{"compound": "beta-Ga2O3", "space_group": "C2/m", "system": "Li on Ga's site next to interstitial Li, charge 0, spin 1/2, on the Ga site with 4 O at a mean 1.84 Å, about C1 symmetry, nucleus: Ga with 6 O at 1.93 to 2.06 Å, 2.0 Å from the atom with the most spin", "method": "r2SCAN on HSE06 geometries", "remark": "a lower, rearranged state exists; the isotropic part lacks core polarization; in a test radical the isotropic part was over 25% off the all-electron value", "isotropic ⁶⁹Ga hyperfine coupling a [MHz]": -63.6, "axial ⁶⁹Ga hyperfine coupling b (A∥ = a + 2b) [MHz]": 0.32}